Computed values

Li4ZrTiSi2O10 (space group P4mm) by revTPSS (remark: doubtful: it includes the strain energy of another functional's geometry) => energy of mixing from Li2TiSiO5 and Li2ZrSiO5 in the P4/nmm structure 7.262 meV/atom